Calculated properties

GaIn4AsSb4 in R3m; hybrid DFT (HSE06); near-Fermi-level density of states (DOS, window half-width ≈ 0.2 eV) 0.036 states/eV per atom
triclinic AgAu5In4Sb4 in P-1, +1.5% biaxial strain parallel to (100); vdW-DF; calculated band gap 0.00 eV
orthorhombic ordered CaZn2Al0.5Ga1.5 in C222; DFT (r2SCAN); θ_D^el 332.8 K
Ba3BiAs4 in Immm, +0.75% uniaxial strain along [001]; optB88-vdW; near-Fermi-level density of states (DOS, window half-width ≈ 0.2 eV) 0.378 states/eV per atom; total energy per atom referenced to zero strain 0.252 meV atom⁻¹; uniaxial stress (tension positive) 0.339 GPa